## CdSb2 (I4122)
optB88-vdW results
density of states within about 0.2 eV of the Fermi level: 0.189 states/eV per atom

## Ga2GeSe (I-42d)
DFT (PBEsol) results
volume: 24 Å³/atom

## Cu2Sr (P6/mmm)
r2SCAN meta-GGA results
density of states within about 0.2 eV of the Fermi level: 0.378 states/eV per atom
mean Fermi velocity: 7.265 10⁵ m/s
Drude plasma energy (mean over directions): 5.266 eV
Drude plasma energy (in the basal plane): 5.655 eV
Drude plasma energy (along c): 4.386 eV
resistivity times mean free path, ρλ (mean over directions): 14.33 10⁻¹⁶ Ω m²

## Zn2Zr3Sc2 (R3m)
HSE06 hybrid DFT results
volume: 21 Å³/atom

## PtCu2Ni (P4/mmm)
PET-OMat-S (machine-learned potential) results
lowest optical phonon at the zone centre (negative if imaginary): 131.8 cm⁻¹

## Rh5Mg (R32)
PET-OMat-S (machine-learned potential) results
volume: 14 Å³/atom

## Al7Cu (Pmmm)
GAM results
remark: doubtful
density of states within about 0.2 eV of the Fermi level: 0.371 states/eV per atom

## AlMgPSe (R3m)
PET-OMat-S (machine-learned potential) results
elastic constant C44: 22.72 GPa
Poisson's ratio (Hill average): 0.292
longitudinal speed of sound in a polycrystal: 5.911 km/s
transverse speed of sound in a polycrystal: 3.202 km/s
elastic Debye temperature: 370.8 K

## AgLuSSe (R-3m), biaxially strained by -3% in the (11-20) plane
r²SCAN+D3(BJ) results
energy relative to the unstrained cell: 8.463 meV/atom
mean in-plane stress, positive in tension: -2.095 GPa

## NiSbTe (P3m1)
BEEF-vdW results
bulk modulus: 37 GPa

## In2As (P63/mmc)
r²SCAN+SOC results
energy of formation: 0.0 eV/atom

## AlGa2Ni2 (P-3m1), biaxially strained by +1% in the (0001) plane, cell otherwise fixed
r2SCAN meta-GGA results
lowest optical phonon at the zone centre (negative if imaginary): 145.0 cm⁻¹

## AlGa2P3 (I-4m2), at p = 1.5 GPa
HSE06 hybrid DFT results
calculated band gap: 2.3 eV

## Zn3Mg2Se4Te (Imm2), at p = 4 GPa
r2SCAN meta-GGA results
static permittivity: 8

## Cd2GeSiAsP3 (P1)
DFT (PBEsol) results
bulk modulus: 74 GPa

## BiVSr3O8 (R3m)
SevenNet-0 (machine-learned potential) results
volume: 16 Å³/atom